DFT results

formula & symmetry & system & method & result \\
\hline
Au6SiBi2 & Fm-3m & - & r2SCAN & CIE 1976 lightness 86; redness (a*) -2; colour coordinate b* 5; CIE 1976 a,b chroma 5 \\
AuPtPd2 & R-3m & - & r2SCAN & absorption cross section per particle volume (C_abs/V) for a small sphere immersed in water, 400 to 700 nm 15 μm²/μm³; absorption cross section per particle volume (C_abs/V) for a small sphere immersed in water, 700 to 1350 nm 3.2 μm²/μm³ \\
Ti2V4In3C3 & C2/c & - & r2SCAN & mean atoms-in-molecules (AIM) charge on Ti 1.47 e; mean atoms-in-molecules (AIM) charge on V 1.19 e; mean atoms-in-molecules (AIM) charge on In -0.63 e; mean atoms-in-molecules (AIM) charge on C -1.94 e \\
AuCs3Si4 & Pmmn & - & r2SCAN & electron effective mass m* 0.64 mₑ \\
Ga5Ru6V & Immm & - & r2SCAN & CIE 1976 lightness 77; redness (a*) 1; colour coordinate b* -2; CIE 1976 a,b chroma 2 \\
Ga2Y5As & I4/mcm & - & r2SCAN & Drude plasma frequency 2.08 eV; Fermi velocity v_F (rms) 2.55 ×10⁵ m/s; ρ_0λ product 31.1 ×10⁻¹⁶ Ω m²; lowest free-carrier plasma energy 1.96 eV; maximum plasma energy ħω_p 2.29 eV; figure of merit ρλ along the optimal transport axis 25.5 ×10⁻¹⁶ Ω m² \\
Cd2GeS4 & I-42m & - & r²SCAN+rVV10 & enthalpy of formation -0.63 eV atom⁻¹ \\
RbLuPo2 & R-3m & - & r²SCAN+rVV10 & conduction-band effective mass parallel to the ab plane 0.38 mₑ; c-axis electron effective mass 0.78 mₑ \\
wurtzstannite HgCu2GeS4 & - & - & r2SCAN & number of 3d electrons per copper atom in filled states 9.7; centre of gravity of the occupied Cu 3d states with respect to the top of the valence band -1.88 eV; number of 5d electrons per mercury atom in filled states 10; centre of gravity of the occupied Hg 5d states with respect to the top of the valence band -7.37 eV; number of 4s electrons per germanium atom in filled states 1.2; centre of gravity of the occupied Ge 4s states with respect to the top of the valence band -10.96 eV \\
InIr2Y2 & C2/c & 193Ir Mössbauer spectroscopy & r2SCAN & δ(Ir) relative to metallic Ir 1.46 mm/s \\
Zn5Ta4 & I4/mmm & - & r2SCAN & principal EFG component V_zz at the Ta site -10.4 ×10²¹ V/m²; EFG asymmetry parameter η at the Ta site 0.84; modulus of the tantalum nuclear quadrupole coupling e²Qq/h 799 MHz; highest NQR transition frequency for Ta 158 MHz \\
MgCaBaCl6 & P-31c & - & r²SCAN+rVV10 & enthalpy of formation -2.64 eV atom⁻¹ \\